r2SCAN+D4 predicts that trigonal Mg2Zn2S3Se in P3m1, trigonal (uniaxially strained by +2% along [11-20]) has a mean electronic relative permittivity of 4.739 and a long-wavelength refractive index (mean over directions) of 2.177.

DFT (LDA) predicts that orthorhombic Hf3PbC in Cmcm, orthorhombic has a density of states within about 0.2 eV of the Fermi level of 0.450 states/eV per atom.

TPSS predicts that orthorhombic Ir3WO8 in Immm, orthorhombic has a density of states within about 0.4 eV of the Fermi level of 0.434 states/eV per atom, a spin polarisation near the Fermi level of -0.11 % and a largest spin moment on one atom of 0.087 μB.

DFT (r2SCAN) predicts that Cs3NbSe3Te in R3m has a static dielectric constant of 8.2.

DFT (r2SCAN) gives hexagonal zirconium mononitride in P-62m, hexagonal a lowest optical phonon at the zone centre (negative if imaginary) of 133.9 cm⁻¹.

DFT (r2SCAN) gives rhombohedral Al7P3As4 in R3m, rhombohedral a formation energy of -0.68 eV per atom.

OFR2 gives tetragonal SrHg2In2 in I4/mmm, tetragonal a volume of 26.5 Å³ per atom.

DFT-PBEsol gives Sc2Si in P63/mmc a formation energy of -0.63 eV per atom.

DFT-PBEsol predicts that rhombohedral ScSbNi2O6 in R3, rhombohedral ((11-20) plane strained biaxially by -1%) (remark: not the ground state) has a net magnetic moment of 0.40 μB per atom.

DFT (r2SCAN) gives tetragonal Mg4AuGa in I422, tetragonal (lattice fixed to that of Mg4CuGa) a lowest optical phonon at the zone centre (negative if imaginary) of 94.42 cm⁻¹.

OFR2 predicts that CaMgLaAg in F-43m has a density of states within about 0.2 eV of the Fermi level of 0.801 states/eV per atom and a mean Fermi velocity of 3.515 10⁵ m/s.

B3LYP predicts that Ga3BN4 in P-43m has a highest zone-centre vibration of the computed cell of 746.6 cm⁻¹ and an energy of mixing from GaN and BN in the F-43m structure of 223.7 meV/atom.